Simulation summary

the InAg2Au3 (0 0 1) surface (P2/m) (12.8 Å thin film) was studied in optB88-vdW, where its calculated bandgap energy equals 0.0 eV.

Within MVS, the GaPdSrBa (11-20) surface (R3m) (4.4 Å thin film) is found to have a density of states within about 0.2 eV of the Fermi energy of 0.814 states/eV per atom.

Within r2SCAN+D4, the (010) surface of Na2HOBr (P21/m) (5.6 Å film) is found to have a valence band maximum below the vacuum level of 5.2 eV.

Within DFT (LDA), ordered SnS1.5Se0.5 (P3m1) is found to have a calculated largest gap near EF of 0.574 eV and a calculated HOMO-LUMO energy gap ΔEHL of 0.574 eV.